At the phonons at Γ and the response to a field (r2SCAN) level, Cu2ZnSiTe2S2 [C2] shows a static permittivity, as AMSET was given it of 11.1 and a polar phonon's effective energy of 31 meV. At the DFT-r2SCAN level, Ti4SnSi3 [P21/m] shows a bulk modulus of 136 GPa.